Calculations on AlPt$_2$Ba$_2$ (space group R$\bar{3}$m) with r2SCAN+rVV10 yield an Im ε$_{inter}$ at ħω = 3 eV of 8.8 and an Im ε$_{inter}$ at ħω = 5 eV of 4.3.

Calculations on La$_4$SbTe$_2$S (space group P2/m) with r2SCAN+rVV10 yield an Im ε$_{inter}$ at ħω = 3 eV of 6.6 and an Im ε$_{inter}$ at ħω = 5 eV of 8.0.